Simulation summary

amorphous SiO2 with a surface OH density of 4.1 nm⁻², Si atom (in SiH2; bonded to 2 H, and to O and Si of the surface) of reacted SiH2 (inserted into a surface Si-O bond), adsorbate coverage of 0.69 per nm² | HSE06 ΔSCF on r2SCAN+rVV10 geometries (remark: its lab check passed, but had no case like this; one small patch, and a learned potential made the glass; the surface is metastable, as it has a lower form; other products may be lower) | binding energy Eb of the silicon 2p3/2 level with respect to the vacuum level of the surface without adsorbates (calibrated to one measured line): 107.15 eV | binding energy offset of the silicon 2p3/2 photoemission peak from the substrate's own peak: -1.77 eV
dimerized Si(100) (2×1) with a monolayer of Cl, one on each dimer atom, Si atom (in H2ISi; bonded to 2 H and I, and to Cl of the surface) of reacted SiH2I2 (split into ClH2ISi (with Cl from the slab, with no bond to the surface) and I (on Si)), adsorbate coverage of 0.85 per nm² | r2SCAN ΔSCF on r2SCAN+rVV10 geometries (remark: its lab check passed, but had no case like this; other products may be lower) | binding energy Eb of the silicon 2p3/2 level with respect to the vacuum level of the surface without adsorbates (calibrated to one measured line): 107.57 eV | binding energy offset of the silicon 2p3/2 photoemission peak from the substrate's own peak: 2.65 eV | initial-state contribution to the substrate-referenced silicon 2p3/2 binding-energy shift: 0.78 eV | core-hole screening contribution to the Si 2p3/2 BE shift relative to the substrate signal: 1.87 eV